First-principles data

MgHgAsBr (P3m1) was studied in PBEsol, where its cell volume per atom equals 30.1 A^3/atom.
Cr3Se4 (C2/m) (FM) was studied in PBEsol, where its cell volume per atom equals 18.6 A^3/atom.
Within SevenNet-0+D3(BJ) (machine-learned potential), zinc blende HgO (remark: doubtful: the cell is unstable against strain in DFT) is found to have a K0 of 91 GPa. Measurements on HgO (Pnma) find a bulk modulus of 44 GPa.
Ti2PdNiSi4 (Pm) (P = 1.5 GPa) was studied in AM05, where its DOS near EF (about ±0.2 eV) equals 0.450 states/eV per atom.
Within PBEsol, Ag5CuSn2 (Pm) is found to have a cell volume per atom of 17.5 A^3/atom.
Within PBE, a two-dimensional crystal of WNbS4 is found to have an average nearest-neighbor distance of 2.431 Å, a z_max − z_min of the atomic positions of 3.137 Å, a unit cell dimension a of 3.273 Å, a lattice parameter b of 5.685 Å and a mean distance d_avg of the 6 nearest atoms from the Nb site of 2.467 Å.
Within PBE, In3Bi (Fm-3m) is found to have a DOS near EF (about ±0.2 eV) of 0.525 states/eV per atom.
Within PW91, Ca3TiCAs2 (P-6m2) is found to have a DOS near EF (about ±0.2 eV) of 0.557 states/eV per atom, a degree of spin polarisation around EF of 4.93 % and a largest on-site spin moment of 0.570 Bohr magnetons.
Na2Zn2SiSe (P4mm) was studied in PBEsol (remark: doubtful: the gap is so narrow that the bands may be inverted), where its harmonic mean of the directional hole effective masses equals 0.224 m_0.
InAl2BP4 (P3m1) was studied in PET-MAD-S 1.6 (machine-learned potential), where its cell volume per atom equals 19.6 A^3/atom.
Within PET-OMat-S (machine-learned potential), TiTaNb2N4 (P4/mmm) (at 1.5 GPa) is found to have a cell volume per atom of 10.6 A^3/atom.
Within PET-OMat-S (machine-learned potential), ordered GeSe0.5S0.5 (P4/mmm) is found to have a cell volume per atom of 21.5 A^3/atom.
alpha-SnO was studied in optB88-vdW, where its stiffness matrix element C33 equals 30.55 GPa, its stiffness matrix element C44 equals 23.47 GPa and its Poisson's ratio (Hill) equals 0.259.
KCuCl2 (P4/mmm) was studied in B3LYP, where its calculated minimum vertical band gap equals 3.340 eV.
ordered Sr0.5Ca0.5HfO3 (P4/mmm) (fixed SrCaTi2O6 cell) was studied in PBE, where its calculated minimum vertical band gap equals 3.982 eV.
Within PBE+D3(BJ), SnHfS4 (P3m1) (fixed SnPtS4 cell) is found to have an average nearest-neighbor distance of 2.539 Å and a mean distance d_avg of the 6 nearest atoms from the Hf site of 2.526 Å.